tetragonal HfZrTi2Fe4Ir4Ga4 (space group I-42m) | HSE06 | energy of mixing from HfTiFe2Ir2Ga2 and ZrTiFe2Ir2Ga2 in the P-4m2 structure 0.189 meV/atom